Crystal; Case; Theory; Remark; Heaped or upright minus flat-lying energy difference [eV]
a 2-atom Ta cluster on α-cristobalite SiO2(101) with 2.4 OSiMe3 and 2.4 OH per nm²; unreacted with the surface; HSE06+D3(BJ)//r²SCAN+rVV10; "the same calculation in r2SCAN+rVV10 missed its lab check; may include a change of the surface itself; an atom lies within the surface; rests on an intact structure that is metastable against reacting with the surface; the flat form isn't level"; 0.77
3-atom Sn nucleus on a Pt(111) substrate; not reacted with the substrate; PBEsol; the same calculation in r2SCAN+rVV10 missed its lab check; 2.73